Calculated properties

Calculations on the (010) surface of Sr2GdO4 (Pbam) (10.0 Å film) with DFT-PBEsol yield a calculated band gap of 0.00 eV. With DFT-r2SCAN, we obtain for a (001)-oriented tetragonal FeHfGe surface (No. 129) (12.4 Å thin film) a calculated band gap of 0.00 eV.